Simulation summary

gaseous SiH2(nBu) (name: butyldihydridosilicon) was studied in PBE0-D3(BJ)//ωB97X-D3(BJ) (remark: not checked against measurements), where its vertical ionization energy equals 7.91 eV, its adiabatic ionization energy equals 6.65 eV, its vertical electron affinity equals 0.51 eV and its anion vertical detachment energy equals 1.59 eV.
An In atom (bonded to 5 O; to 6 O without the defect; 2.46 Å from the defect) at an O vacancy (charge 0; the missing O was bonded to 3 In and 1 Ga; nearest metals Ga at 1.7 Å, In at 2.2 Å, In at 2.5 Å, In at 2.6 Å and Zn at 3.1 Å) in a-In–Ga–Zn–O with cation ratio In:Ga:Zn = 1:3:2 was studied in LAK on r2SCAN geometries (remark: such values missed their lab check, which had only other elements; a learned potential made the glass), where its quadrupole coupling C_Q of ¹¹⁵In equals 184 MHz.